First-principles data

According to PBEsol, Pb₆CdTe₇ (space group I4/mmm) has a formation energy of -0.35 eV per atom.

At the PET-MAD-S 1.6 (machine-learned potential) level, TaTiSi₄ (space group Cm) shows a formation energy of -0.08 eV per atom.

At the PBEsol level, Tl3AsSe3 (space group R3m) shows a formation energy of -0.26 eV per atom.

Experiment gives TiAl (δ) a formation enthalpy of -73.9 kJ/mol. According to HSE06, TiAl (space group Pnma) has a formation energy of -0.43 eV per atom.

According to MACE-MPA-0+D3(BJ) (machine-learned potential), ordered Hg₀.₂₅Zn₀.₇₅Te (space group R3m) has a formation energy of -0.30 eV per atom.

At the MACE-MPA-0 (machine-learned potential) level, ScZn₃InO₆ (space group R3m) shows a formation energy of -2.04 eV per atom.

According to LAK, Li₂MgCdP₂ (space group P-4m2) has a formation energy of -0.71 eV per atom.

According to AM05, HfTiGaC (space group P-3m1) has a formation energy of -0.79 eV per atom.